DFT results

HSE06 ΔSCF on r2SCAN geometries gives the arsenic–arsenic complex ($\mathrm{As_{Ge}}$–$\mathrm{As_{Ge}}$) in diamond-cubic Ge (at the measured lattice, charge 0, atom: Ge with 3 Ge at 2.44 to 2.46 Å and 1 As at 2.47 Å, 2.5 Å from the defect) (remark: such values missed their lab check; one k-point can split like atoms by about 0.3 eV) a core-level Ge 2p binding-energy shift (relative to the perfect crystal) of 0.14 eV.